First-principles data

At the PBE+D3(BJ) level, a Sb dopant on a Hf site (Sb_{Hf}) in HfSnS₄ (P-3m1) (11.1% Sb) (remark: doubtful) shows a total magnetization of the cell of 0.500 μB and a maximum local spin moment of 0.060 μB.
At the r2SCAN level, a Bi dopant on a Nb site (Bi_{Nb}) in Ti₂NbN₃ (I4/mmm) (1 in 5) shows a substitutional energy of 7.55 eV.
At the r2SCAN level, the (11-20) surface of HfOTe (P3m1) (7.1 Å film) shows an E_vac − E_VBM of 5.92 eV.
According to PBE, a C dopant on a N site (C_{N}) (5-fold site) in Mg₃VN₃ (Cmcm) (1 in 12) (remark: doubtful: it includes the strain energy of another functional's geometry) has a substitutional energy of 3.09 eV.
At the LDA level, ZrSnS2Se2 (Pm) shows an average volume per atom of 23.6 Å3/atom.
According to PBEsol, a sheet of InS has an E_vac − E_VBM of 6.40 eV.
According to PBE+D3(BJ), an isolated sheet of GaTeCl (Pnnm) (1 layer) has an average nearest-neighbor distance ⟨d_NN⟩ of 2.362 angstrom, a separation of the outermost nuclei along the surface normal of 5.235 angstrom, an a-axis lattice constant of 4.109 angstrom and a lattice parameter b of 5.760 angstrom.
At the GFN1-xTB (tight binding) level, Ge₃Sn₂Si₃ (Cm) shows an average volume per atom of 25.1 Å3/atom.